Simulation summary

rev-vdW-DF2//r²SCAN+rVV10 predicts that the reaction O-H* + HfCp(NMe2)3 → O-Hf(C5H5)(NMe2)2* + HNMe2 (HfCp(NMe2)3 = (cyclopentadienyl)tris(dimethylamido)hafnium) at a full inhibitor layer of 1,3-dimethylimidazol-2-ylidene (bound by IMe + H* → C5H9N2*; 0.7 per nm²) on a-SiO$_2$ with a surface OH coverage of 4.1 per nm² (surface cell area 1.45 nm²) (remark: not checked against measurements; an unconfirmed saddle; one patch of a glass that a learned potential made; the slab has a lower form) has a transition-state energy (relative to the separated reactants) of -0.94 eV and a shift of the transition-state energy by the inhibitor (inhibited less uninhibited surface, each at its best site) of 0.52 eV.
r²SCAN+rVV10 gives the reaction [C4H9S]* + HfCp2Cl2 → Cl* + [C4H9S]Hf(C5H5)2Cl (HfCp2Cl2 = dichlorobis(cyclopentadienyl)hafnium) at a full inhibitor layer of butanethiol (bound by BuSH → C4H9S* + ½ H2; 5.7 per nm²), less one molecule per cell, on bare Ru(0001) (1.57 nm² cell) (remark: not checked against measurements; a higher saddle may lie on the way; from a constrained structure, not a true saddle) a transition-state energy (relative to the separated reactants) of 2.59 eV and an activation barrier (from the adsorbed state) of 3.19 eV.
rev-vdW-DF2//r²SCAN+rVV10 predicts that the reaction [C2F3O2]* + HfCp(NMe2)3 → NMe2* + [C2F3O2]Hf(C5H5)(NMe2)2 (HfCp(NMe2)3 = (cyclopentadienyl)tris(dimethylamido)hafnium) at a full inhibitor layer of CF3COOH (bound by CF3COOH + NH2* → C2O2F3* + NH3; 3.4 per nm²) on amorphous Si$_3$N$_4$ film surface with NH$_2$ and NH site densities of 4.3 and 4.3 nm⁻², respectively (surface cell area 1.16 nm²) (remark: not checked against measurements; a higher saddle may lie on the way; its edge-sharing tetrahedra may be unusually reactive; one patch of a glass that a learned potential made; the slab has a lower form) has a transition-state energy (relative to the separated reactants) of 2.46 eV and an activation barrier (from the adsorbed state) of 3.04 eV.
HSE06-D3(BJ)//r²SCAN+rVV10 predicts that the reaction MoO2Cl2 → MoO2Cl* + Cl* at a full inhibitor layer of trimethoxy(propyl)silane (bound by Si(nPr)(OMe)3 + H* → SiC5H13O2* + CH4O; 2.5 per nm²) on a-HfO$_2$ with a surface OH coverage of 6.7 per nm² (surface cell area 1.19 nm²) (remark: not checked against measurements; from a constrained structure, not a true saddle; one patch of a glass that a learned potential made; the top may be a constrained point on the way into the layer) has a transition-state energy (relative to the separated reactants) of -0.33 eV and a shift of the transition-state energy by the inhibitor (inhibited less uninhibited surface, each at its best site) of 1.51 eV.